[DD-r²SCAN] monoclinic HfO₂ (space group P2₁/c), iron interstitial defect, minimum-energy configuration at every charge state (remark: the supercell may bias an open shell's anisotropy; not checked against measurements): change in formation energy per unit tensile biaxial strain in the (001) plane for charge state +2 with the Fermi level at the valence band maximum = -118 meV/%, formation energy strain slope, uniaxial tension ∥ [100], q = +2, E_F − E_VBM = 0 = 18 meV/%
[HSEsol] alpha-Al2O3 (space group R-3c), Zn on Al's site next to Zr on Al's site, in its lowest form at each charge (remark: the supercell may bias an open shell's anisotropy; not checked against measurements): change in formation energy per unit tensile biaxial strain in the (001) plane for charge state +1 with the Fermi level at the valence band maximum = -353 meV/%, strain derivative of the defect formation energy for uniaxial stress along [100] (tensile strain positive), charge state +1, E_F at the VBM, minimum over defect orientations = -142 meV/%, max ∂E_form/∂ε for [100] uniaxial stress, tension positive, maximum taken over orientations, charge state q = +1, ε_F = VBM = -115 meV/%
[r2SCAN] α-quartz SiO₂, pair made of oxygen-site carbon and silicon-site tin, minimum-energy configuration at every charge state (remark: the supercell may bias an open shell's anisotropy; not checked against measurements): change in formation energy per unit tensile biaxial strain in the (001) plane for charge state -1 with the Fermi level at the valence band maximum = -107 meV/%, strain derivative of the defect formation energy for uniaxial stress along [100] (tensile strain positive), charge state -1, E_F at the VBM, minimum over defect orientations = -83 meV/%, max ∂E_form/∂ε for [100] uniaxial stress, tension positive, maximum taken over orientations, charge state q = -1, ε_F = VBM = -11 meV/%
[HSE06] ordered Hf₀.₅Zr₀.₅O₂ (space group Pc), pair made of zirconium-site lanthanum and hafnium-site titanium, atomically ordered alloy, global-minimum geometry for each charge state q (remark: the supercell may bias an open shell's anisotropy; not checked against measurements): change in formation energy per unit tensile biaxial strain in the (001) plane for charge state -2 with the Fermi level at the valence band maximum = -215 meV/%, formation energy strain slope, uniaxial tension ∥ [100], q = -2, E_F − E_VBM = 0 = -27 meV/%